DFT-r2SCAN predicts that a nitrogen–hydrogen defect pair (N<sub>i</sub>–H<sub>i</sub>) in monoclinic HfO<sub>2</sub> [P2<sub>1</sub>/c] (net spin 0 μB at charge +2 and 1 μB at charge +1, in a metastable form at charge +2) (remark: a lower electronic state was found; one charge is never the lowest (negative U); such values missed their lab check) has a lattice relaxation energy in charge state +2, starting from the relaxed structure of charge state +1 of 1.54 eV.